1. Sr2PbSnO (P4/mmm): PBEsol shear modulus (Hill average) 28.58 GPa, Young's modulus (Hill average) 72.51 GPa, highest zone-centre vibration of the computed cell 252.1 cm⁻¹, Poisson's ratio (Hill average) 0.269, longitudinal speed of sound in a polycrystal 3.672 km/s, transverse speed of sound in a polycrystal 2.066 km/s
2. delafossite AgInO$_{2}$, point defect P$_{\mathrm{In}}$, 1-in-7 replacement: HSE06 computed widest gap near the Fermi level 1.001 eV, computed gap between filled and empty levels 0.000 eV [measured: undoped AgInO2 (α, delafossite, R-3m): band gap 1.92 eV]
3. CaP2O4H4 (C2/c): HISS computed widest gap near the Fermi level 7.842 eV, computed gap between filled and empty levels 7.842 eV
4. LuNi (Pnma), (010) surface, 4.0 Å film: SOGGA work function 3.36 eV
5. Ba2ScAgO4 (P4/mmm), Ti substituting for Sc, 1 in 4: PBEsol substitution energy 0.80 eV
6. FePdPt$_{4}$, (101)-oriented slab, thickness ≈ 11 Å, Co substituted for the outermost Pt: HSE06 computed band gap 0.00 eV
7. AgCa$_{3}$Ga$_{3}$Sn$_{2}$ (P-62m, no. 189): PBEsol density of states within about 0.2 eV of the Fermi level 0.252 states/eV per atom, shear modulus (Hill average) 34.45 GPa, Young's modulus (Hill average) 85.13 GPa, elastic constant C11 91.27 GPa, elastic constant C12 36.32 GPa, elastic constant C13 30.23 GPa
8. CaGa$_{3}$Rh (I4mm, no. 107), (100)-oriented surface, 8.4 Å slab: r²SCAN+rVV10 density of states within about 0.2 eV of the Fermi level 0.514 states/eV per atom